Al2LaO6Y [R32] (-3% biaxial (10-10) strain at constant perpendicular cell length) was studied in MACE-MPA-0 (machine-learned potential), where its mean in-plane normal stress in the tension-positive convention equals -15.87 GPa. ordered Hf0.25Ti0.75O2 [C222] ((010) biaxial strain, ε = +3%) was studied in DFT (PBEsol), where its mean in-plane normal stress in the tension-positive convention equals 8.557 GPa. ordered In0.2Ga0.6Al0.2Sb [Imm2] (+2.4% biaxial (001) strain at constant perpendicular cell length) was studied in PBE+D4, where its mean in-plane normal stress in the tension-positive convention equals 2.311 GPa. Within DFT (PBE), ordered Ge0.9375Si0.0625 [P3m1] ((0001) biaxial strain, ε = -1.2%) is found to have a mean in-plane normal stress in the tension-positive convention of -1.883 GPa. Within DFT (PBEsol), CuIn2Ni3 [P-6m2] ((0001) biaxial strain, ε = +0.5%) (remark: doubtful) is found to have a mean in-plane normal stress in the tension-positive convention of 1.304 GPa. ordered Hf0.5Zr0.5O2 [P2_1/c] (+3% biaxial (001) strain at constant perpendicular cell length) was studied in DFT (PBEsol), where its mean in-plane normal stress in the tension-positive convention equals 12.22 GPa. Within DFT (PBEsol), ordered Ba0.5Sr0.5ZrO3 [Fm-3m] (+1.6% biaxial (111) strain at constant perpendicular cell length) is found to have a mean in-plane normal stress in the tension-positive convention of 5.684 GPa. Within DFT (PBE), Cu3PtSn4 [P2/m] ((010) biaxial strain, ε = -2%) is found to have a mean in-plane normal stress in the tension-positive convention of -2.546 GPa. Within DFT (PBE), In4GaSb5 [Cm] (+2.4% biaxial strain in the (001) plane) is found to have a mean in-plane normal stress in the tension-positive convention of 1.480 GPa. Within DFT (PBEsol), CdGeO4Zn [Imma] (+1.5% biaxial (010) strain at constant perpendicular cell length) is found to have a mean in-plane normal stress in the tension-positive convention of 5.184 GPa. filled skutterudite Fe4LaP12 ((001) biaxial strain, ε = +2.25%) was studied in r2SCAN+rVV10, where its mean in-plane normal stress in the tension-positive convention equals 7.962 GPa. Within DFT (PBEsol), CrMoN2 [Cm] ((100) biaxial strain, ε = +1.2%) is found to have a mean in-plane normal stress in the tension-positive convention of 8.132 GPa.